Simulation summary

With HISS, we obtain for the germania(0 0 1) surface (space group C2/m) (thickness t = 19.6 Å) (remark: doubtful: it includes the strain energy of another functional's geometry) a surface energy σ of 0.67 J/m2.
Calculations on the C1 Nb1 Ti2(1 1 0) surface (space group C2/m) (thickness t = 10.3 Å) with HISS (remark: doubtful: it includes the strain energy of another functional's geometry) yield a surface energy σ of 2.46 J/m2.
Calculations on the As1 Cu1 Ga2 Se2(0 1 0) surface (space group Cmc2₁) (thickness t = 10.3 Å) with DFT-HSE06 yield a surface energy σ of 0.28 J/m2.
Calculations on the Cl4 Cs2 F2 Ge1(1 0 0) surface (space group I4/mmm) (thickness t = 7.0 Å) with SevenNet-l3i5 (machine-learned potential) yield a surface energy σ of 0.06 J/m2.
Calculations on the Nb2 O6 Y1(0 1 0) surface (space group C2/m) (thickness t = 7.6 Å) with r2SCAN+D3(BJ) yield a surface energy σ of 1.11 J/m2.
With rigid-ion Morse (force field), we obtain for the (10-10) surface of NiAs-type BaO (space group P63/mmc) (13.0 Å film) a surface energy σ of 0.84 J/m2.
With DFT-HSE06, we obtain for the Fe1 Ge1 Nb1(0 0 1) surface (space group Pnma) (thickness t = 10.5 Å) (remark: doubtful: it includes the strain energy of another functional's geometry) a surface energy σ of -0.11 J/m2.
Calculations on the Ba1 O8 Sr1 W2(1 0 0) surface (space group I4̄m2) (thickness t = 3.9 Å) with HISS+SOC (remark: doubtful: it includes the strain energy of another functional's geometry) yield a surface energy σ of 0.33 J/m2.
With DFT-HSE06, we obtain for the Mg1 N2 Zr1(1 0 1) surface (space group I4₁/amd) (thickness t = 8.0 Å) a surface energy σ of 1.59 J/m2.
Calculations on the Mg1 N2 Ta1(1 0 1) surface (space group I4₁/amd) (thickness t = 3.8 Å) with DFT-PBEsol yield a surface energy σ of 2.66 J/m2.
Calculations on the Nb2 Ru5 Ti3(1 1 0) surface (space group P2/m) (thickness t = 8.4 Å) with DFT-r2SCAN yield a surface energy σ of 2.74 J/m2.
Calculations on the C4 Nb1 Si1 Ti2(112̄0) surface (space group P3m1) (thickness t = 6.5 Å) with optB88-vdW (remark: doubtful: it includes the strain energy of another functional's geometry) yield a surface energy σ of 2.07 J/m2.
Calculations on the Co5 Pd1(101̄0) surface (space group P3̄m1) (thickness t = 8.8 Å) with DFT-PBEsol yield a surface energy σ of 2.46 J/m2.
Calculations on the stannite Cu₂HgSiTe₄(1 0 0) surface (space group I4̄2m) (thickness t = 15.2 Å) with SevenNet-0 (machine-learned potential) yield a surface energy σ of 0.34 J/m2.
Calculations on the Ag2 Sr1 Zn1(112̄0) surface (space group R3m) (thickness t = 9.1 Å) with DFT (LDA) yield a surface energy σ of 1.12 J/m2.
Calculations on the Cd2 Se3 Zn1(101̄0) surface (space group P31m) (thickness t = 6.3 Å) with DFT-PBEsol yield a surface energy σ of 0.33 J/m2.
Calculations on the (11-20) surface of MgCd3ZnTe5 (space group R3m) (6.8 Å film) with DFT-PBEsol yield a surface energy σ of 0.31 J/m2.
With HSE12, we obtain for the (110) surface of Rh2NiSn (space group Fm-3m) (8.6 Å film) (remark: doubtful: it includes the strain energy of another functional's geometry) a surface energy σ of 0.69 J/m2.
With DFT (LDA), we obtain for the (110) surface of Sc4ZrAg (space group P4/mmm) (9.0 Å film) (remark: doubtful: it includes the strain energy of another functional's geometry) a surface energy σ of 1.29 J/m2.
With DFT-HSE06, we obtain for the Al4 Cu1 Ir2(0001) surface (space group R3̄m) (thickness t = 13.3 Å) (remark: doubtful: it includes the strain energy of another functional's geometry) a surface energy σ of 1.67 J/m2.
With DFT-HSE06, we obtain for the Ag2 Ge1 Hg1 S3 Se1(0 1 0) surface (space group Cm) (thickness t = 7.9 Å) a surface energy σ of 0.25 J/m2.
With DFT-HSE06, we obtain for the In1 Pd2 Rh1 Sn2 Y3(0 1 0) surface (space group Amm2) (thickness t = 6.6 Å) (remark: doubtful: it includes the strain energy of another functional's geometry) a surface energy σ of 1.34 J/m2.
With DFT-r2SCAN, we obtain for the (11-20) surface of Ga2Al3P5 (space group R3m) (7.7 Å film) a surface energy σ of 0.98 J/m2.
Calculations on the Hg3 Se4 Sn1(1 0 0) surface (space group I4̄2m) (thickness t = 12.5 Å) with PET-OMAD-S (machine-learned potential) yield a surface energy σ of 0.29 J/m2.
With WC, we obtain for the Ba1 F6 V1(112̄0) surface (space group R3̄) (thickness t = 7.4 Å) (remark: doubtful: it includes the strain energy of another functional's geometry) a surface energy σ of 0.19 J/m2.
Calculations on the Cu3 In2(0001) surface (space group P3̄m1) (thickness t = 5.4 Å) with DFT-PBEsol yield a surface energy σ of 0.91 J/m2.
Calculations on the Bi2 Ca1 Sn2(0 0 1) surface (space group Cmcm) (thickness t = 4.6 Å) with DFT-r2SCAN (remark: doubtful: it includes the strain energy of another functional's geometry) yield a surface energy σ of 0.32 J/m2.
With DFT-HSE06, we obtain for the Pd1 Ru1 Sc2(1 1 0) surface (space group P4/mmm) (thickness t = 4.6 Å) (remark: doubtful: it includes the strain energy of another functional's geometry) a surface energy σ of 1.72 J/m2.
With DFT-r2SCAN, we obtain for the S1 Sn2 Te1(0 1 0) surface (space group Pmc2₁) (thickness t = 4.6 Å) (remark: doubtful: the cells may differ in a second way, such as a distortion that only some of them made, so their differences needn't come from the stated change) a surface energy σ of 0.15 J/m2.
Calculations on the Cu3 In1(1 0 0) surface (space group I4/mmm) (thickness t = 9.5 Å) with BEEF-vdW (remark: doubtful: it includes the strain energy of another functional's geometry) yield a surface energy σ of 1.06 J/m2.
With r2SCAN+rVV10, we obtain for the Cr1 K1 Li1 O4(1 0 0) surface (space group I4̄) (thickness t = 11.0 Å) a surface energy σ of 0.22 J/m2.
Calculations on the gallium tantalate(1 0 0) surface (space group C2/m) (thickness t = 12.0 Å) with DFT-PBEsol yield a surface energy σ of 1.86 J/m2.